* orthorhombic AmCsI$_{3}$ (space group Cmcm): r2SCAN+rVV10 nearest neighbours (Am–I) 3.19 Å, nearest neighbours (Cs–I) 3.83 Å
* hexagonal IrB (space group P-6m2): r2SCAN meta-GGA nearest neighbours (Ir–B) 2.21 Å